{"compound": "Co2SeS", "space_group": "P-3m1", "method": "PBEsol", "formation enthalpy [eV per atom]": -0.28}
{"compound": "hexagonal zinc telluride", "space_group": "P6_422", "system": "-3% biaxial strain in the (10-10) plane", "observed": "unstrained ZnTe (cubic, F-43m): density = 5.636 g/cm³ (single crystal, 298 K)", "method": "HSE06", "length of lattice vector c [angstrom]": 9.434, "density [g/cm^3]": 6.374, "average nearest-neighbour interatomic distance [angstrom]": 2.652, "minimum first-shell coordination distance d_min of Zn [angstrom]": 2.640, "longest Zn–neighbour distance in the first coordination sphere [angstrom]": 2.681, "out-of-plane strain normal to (10-10) [%]": 2.343}
{"compound": "monoclinic Sb6S2Te7", "space_group": "C2/m", "method": "HSE06+D3(BJ)", "calculated bandgap energy [eV]": 0.24}
{"compound": "Ti2Ni2In", "space_group": "P4/mbm", "method": "PBEsol", "V/N [Å³ per atom]": 14.5}
{"compound": "tetragonal Ca2LaIn9", "space_group": "I4/mmm", "system": "I4/mmm order with 67% unlike pairs", "method": "HSE06", "remark": "doubtful: it includes the strain energy of another functional's geometry", "formation enthalpy [eV per atom]": -0.41}
{"compound": "triclinic C6H16Al2Cl4N2", "space_group": "P-1", "system": "-1% uniaxial strain along [010]", "method": "r2SCAN", "calculated smallest valence-to-conduction band gap at the same k-point [eV]": 6.321}
{"compound": "trigonal BaMnOsO6", "space_group": "P312", "system": "-4.5% biaxial strain in the (0001) plane, other dimensions held", "method": "PBEsol", "net spin moment [μB per atom]": 0.33}
{"compound": "rhombohedral ordered In0.5Ga0.5Bi", "space_group": "R3m", "system": "on the lattice of InGaSb2", "method": "PBEsol", "density of states N(E) averaged over approximately E_F ± 0.4 eV [states/eV per atom]": 0.116}
{"compound": "tetragonal FeIr8", "space_group": "I4/mmm", "method": "PBEsol", "V/N [Å³ per atom]": 13.7}
{"compound": "trigonal HgSnSeTe", "space_group": "P3m1", "method": "LDA", "remark": "doubtful: it includes the strain energy of another functional's geometry", "formation enthalpy [eV per atom]": -0.11}
{"compound": "tetragonal Sr4GeTeSe4", "space_group": "I4/m", "system": "on the lattice of Ca4GeTeSe4", "method": "PBEsol", "calculated bandgap energy [eV]": 1.13}
{"compound": "MgAu2Al", "space_group": "Fm-3m", "method": "HSE06", "calculated bandgap energy [eV]": 0.00}
{"compound": "tetragonal CrFeNi6", "space_group": "P4/mmm", "method": "PET-OMat-S (machine-learned potential)", "V/N [Å³ per atom]": 11.1}
{"compound": "monoclinic In3Ga2N2As3", "space_group": "Cm", "method": "r2SCAN", "V/N [Å³ per atom]": 20.4}
{"compound": "hexagonal rubidium hexafluoromanganate(IV)", "system": "spins ferromagnetic", "method": "mTASK", "maximum spin magnetic moment on a single atom [μB]": 3.035}
{"compound": "triclinic H3Se2", "space_group": "P1", "system": "at 4 GPa", "method": "PET-OMat-S+D3(BJ) (machine-learned potential)", "V/N [Å³ per atom]": 13.0}